bare TiN(100), reaction MoCl5 → MoCl4* + Cl* at a full inhibitor layer of phenylphosphonic acid (bound by PhPO3H2 → PC6H6O3* + ½ H2; 4.5 per nm²), 1.78 nm² cell, gas at 10 Pa by transition-state theory on rev-vdW-DF2//r2SCAN+rVV10 (remark: not checked against measurements; a product has no bond to the surface, and might desorb; each molecule is taken to wait as the bound ion; from a constrained structure, not a true saddle; the top may be a constrained point on the way into the layer; with estimated vibrations) → log10 of the reverse rate constant in s⁻¹ at 400 °C 1.4
a-HfO₂ (6.7 OH/nm²), reaction MoCl5 → MoCl4* + Cl* at a full inhibitor layer of trimethoxy(propyl)silane (bound by Si(nPr)(OMe)3 + H* → SiC5H13O2* + CH4O; 2.5 per nm²), at a gas pressure of 10 Pa, in a 1.19 nm² simulation cell by transition-state theory on HSE06-D3(BJ)//r2SCAN+rVV10 (remark: not checked against measurements; a product has no bond to the surface, and might desorb; a surface atom is drawn up, over an unknown barrier; from a constrained structure, not a true saddle; one patch of a glass that a learned potential made; with estimated vibrations) → log10 of the reverse rate constant in s⁻¹ at 400 °C -11.3
clean tungsten (110) surface, reaction [C2H5O]* + MoF6 → F* + [C2H5O]MoF5* at a full inhibitor layer of ethanol (bound by EtOH → C2H5O* + ½ H2; 6.7 per nm²), less one molecule per cell,, at a gas pressure of 10 Pa, in a 1.48 nm² simulation cell by transition-state theory on r2SCAN+rVV10 (remark: not checked against measurements; each molecule is taken to wait as the bound ion; from a constrained structure, not a true saddle; other bonds change too; the reference layer relaxed to a lower form; the top is only an upper limit; the top may be a constrained point on the way into the layer; with estimated vibrations) → log10 of the reverse rate constant in s⁻¹ at 400 °C -2.9, log10 of the reactive sticking coefficient at 400 °C 0.0
clean ruthenium (0001) surface, reaction Ru(acac)3 → C15H20O6Ru* + H* (by C-H scission; Ru(acac)3 = tris(acetylacetonato)ruthenium), at a gas pressure of 10 Pa, in a 1.57 nm² simulation cell by transition-state theory on r2SCAN+rVV10 (remark: this method missed its lab check on sticking probabilities) → log10 of the reverse rate constant in s⁻¹ at 250 °C 5.2, log10 of the reactive sticking coefficient at 250 °C 0.0
clean platinum (111) surface, reaction C4H9S* → C4H9* + S* at a full inhibitor layer of butanethiol (bound by BuSH → C4H9S* + ½ H2; 5.4 per nm²), 1.67 nm² surface unit cell by transition-state theory on optB88-vdW//r2SCAN+rVV10 (remark: r2SCAN+rVV10 missed its lab check on layers' densities and losses; the products may lie far above their lowest places; the reference surface relaxed to a lower form; with estimated vibrations) → log10 of the reverse rate constant in s⁻¹ at 250 °C 6.6
SiOCH model surface of methylated a-SiO₂ (2.8 Si-CH₃/nm², 1.4 OH/nm²), reaction O-H* + SiH(NMe2)3 → O-SiH(NMe2)2* + HNMe2 (SiH(NMe2)3 = tris(dimethylamino)silane), at a gas pressure of 10 Pa, in a 1.45 nm² simulation cell by transition-state theory on ωB97M-V//r2SCAN+rVV10 (remark: r2SCAN+rVV10 missed its lab check on sticking probabilities; one patch of a glass that a learned potential made; the slab may have a lower form) → log10 of the reverse rate constant in s⁻¹ at 250 °C 0.5
bare Si-Co-Si-terminated CoSi₂(111) surface, reaction RuO4 → RuO3* + O* (with further changes of bonds), at a gas pressure of 10 Pa, in a 1.10 nm² simulation cell by transition-state theory on optB88-vdW//r2SCAN+rVV10 (remark: r2SCAN+rVV10 missed its lab check on sticking probabilities; a higher saddle may lie on the way; a structure isn't fully relaxed; other bonds change too) → log10 of the reverse rate constant in s⁻¹ at 250 °C 2.4, log10 of the reactive sticking coefficient at 250 °C 0.0
clean copper (110) surface, reaction MoCl5 → MoCl5* (between the inhibitors) at a full inhibitor layer of aniline (bound by aniline → C6H6N* + ½ H2; 3.7 per nm²), at a gas pressure of 10 Pa, in a 1.08 nm² simulation cell by transition-state theory on r2SCAN+rVV10 (remark: not checked against measurements; each molecule is taken to wait as the bound ion; from a constrained structure, not a true saddle; the top may be a constrained point on the way into the layer; with estimated vibrations) → log10 of the reverse rate constant in s⁻¹ at 400 °C 8.1
Cl-terminated Si(100)-(2×1), one Cl per surface dimer atom, reaction Cl* + Hf(NEtMe)4 → NEtMe* + HfCl(NEtMe)3 (Hf(NEtMe)4 = tetrakis(ethylmethylamido)hafnium), at a gas pressure of 10 Pa, in a 1.18 nm² simulation cell by transition-state theory on HSE06-D3(BJ)//r2SCAN+rVV10 (remark: r2SCAN+rVV10 missed its lab check on sticking probabilities; a lower path may exist) → log10 of the reverse rate constant in s⁻¹ at 250 °C 10.0, log10 of the reactive sticking coefficient at 250 °C -16.1
bare Mo(110), reaction C2H5S* → C2H5* + S* at a full inhibitor layer of diethyl disulfide (bound by Et2S2 → 2 C2H5S*; 2.6 per nm²), 1.54 nm² cell by transition-state theory on r2SCAN+rVV10 (remark: this method missed its lab check on layers' densities and losses; the products may lie far above their lowest places; with estimated vibrations) → log10 of the reverse rate constant in s⁻¹ at 250 °C 1.2